DFT results

Q: What does r2SCAN-D4//ωB97X-D3(BJ) give for the gas-phase addition Ta((CH3)3CN)(N(CH3)2)3 + HI → Ta((CH3)3CNH)(N(CH3)2)3I (remark: not checked against measurements)?
A: The ΔH_r(T = 298 K) is -145.2 kJ mol⁻¹.

Q: What does rev-vdW-DF2 give for an atomic F adlayer on the Si-terminated ZrSi2(021) surface (c < a < b) (0.92 nm² cell) (remark: the surface itself rearranges; may be far too high, as forms that rebuild the surface were set aside)?
A: The work function at a coverage of 15.3 per nm² is 5.99 eV, the average Bader charge per adsorbate at a coverage of 15.3 nm⁻² is -0.85 e, the work function at a coverage of 17.5 per nm² is 5.92 eV, the average Bader charge per adsorbate at a coverage of 17.5 nm⁻² is -0.84 e, the work function at a coverage of 18.6 per nm² is 6.24 eV and the average Bader charge per adsorbate at a coverage of 18.6 nm⁻² is -0.84 e.

Task: estimate the r2SCAN+rVV10 result for the reaction Ti(CH3COO)2* + CH3COOH(g) → Ti(CH3COO)3* + H* (on O) at a top Ti atom (originally bonded to 5 O) on (110)-oriented rutile TiO2 with a bare surface (1.15 nm² cell) (remark: not checked against measurements; a state may be metastable; sensitive to the slab's thickness).
Answer: reaction energy of the ligand's uptake -0.72 eV

Task: estimate the r2SCAN+rVV10 with PBEsol's Born charges and ε∞ result for rutile TiO2 ((110) film strained 25% of the way to the lattice of WO2, space group Imma, the ideal rutile cell's axes a ≤ b, single domain at 0 K and fixed strain) (remark: this method missed its lab check; undoped rutile TiO2 comes out much too soft).
Answer: large-signal out-of-plane permittivity over ±1 MV/cm 125, through-thickness polarization induced by a 1 MV/cm field 10.99 μC/cm2 and out-of-plane W_st at 1 MV/cm 5.20 J/cm³

Q: What does r2SCAN+rVV10 give for antipolar orthorhombic (Pbca) HfO2 (clamped to the polar phase's (001) plane at +2% biaxial strain, in its own lowest orientation) (remark: not checked against measurements)?
A: The energy referenced to the polar Pca21 film is -27.0 meV per formula unit.

Task: estimate the harmonic transition-state theory on optB88-vdW//rev-vdW-DF2 result for the reaction Mo((CH3)3CN)2(N(CH3)2)2* → Mo((CH3)3CN)2(N(CH3)2)* + N(CH3)2* on Mo/N-terminated β-Mo2N(001) (remark: the same calculation in rev-vdW-DF2 missed its lab check on barriers; the program warned about an electronic state).
Answer: decadic logarithm of the forward rate coefficient in s⁻¹ at 200 °C 5.9, decadic logarithm of the forward rate coefficient in s⁻¹ at 300 °C 7.3, decadic logarithm of the forward rate coefficient in s⁻¹ at 400 °C 8.2, 300 °C reverse rate constant per site at unit coverages, log10(k/s⁻¹) 5.1 and log10 of the reactive uptake coefficient per gas-surface collision at T = 300 °C 0.0

Q: What does ωB97M-V//ωB97X-D3(BJ) give for the gas-phase dissociation NEt2⁻ → NEt + C2H5⁻ (parent molecule: diethylaminyl radical) (remark: not checked against measurements)?
A: The 0 K dissociation energy is 4.05 eV.

Task: estimate the transition-state theory on optB88-vdW//r2SCAN+rVV10 result for tetrakis(ethylmethylamido)hafnium adsorbed on a full inhibitor layer of ethanol (bound by EtOH → C2H5O* + ½ H2; 5.7 per nm²) on bare Ru(0001) surface (1.57 nm² cell) (remark: not checked against measurements; with estimated vibrations).
Answer: log10 of the first-order rate constant for molecular desorption in s⁻¹ at 150 °C 10.6 and log10 of the first-order rate constant for molecular desorption in s⁻¹ at 250 °C 12.5

Q: What does ωB97M-V/SMD//B3LYP-D4 with no outer waters give for aqueous [Cu(NH3)4(H2O)2]²⁺ (octahedral, doublet)?
A: The Cu–NH3 Wiberg bond index is 0.23 and the Wiberg bond index between copper and the aqua ligand is 0.05.

Task: estimate the ωB97M-V//ωB97X-D3(BJ) result for gaseous ReOCl (name: chlorooxorhenium).
Answer: Re 6s weight in the excess-electron MO of the relaxed anion 62 %, Re 5d weight in the excess-electron MO of the relaxed anion 31 %, O 2p weight in the excess-electron MO of the relaxed anion 6 % and RMS radius of the excess-electron orbital in the relaxed anion 1.8 Å

Q: What does r2SCAN+rVV10 give for Sb_S point defect in suspended monolayer 1T-SnS2 (remark: such values missed their lab check)?
A: The acceptor ionization energy (0/-1) is 1.27 eV, the trap depth E_c − E_t (0/-1) is 0.69 eV and the CTL (0/-1) w.r.t. vacuum is -5.85 eV.

Q: What does r2SCAN meta-GGA give for NiAl (CsCl prototype), Σ3 (112)[1-10] symmetric tilt grain boundary, Zn on Ni site (substituting for Ni 1.3 Å from the boundary plane, one solute atom per 0.80 nm²) (remark: not checked against measurements)?
A: The ΔE_seg from a substitutional site in bulk NiAl (negative = attractive) is -0.34 eV.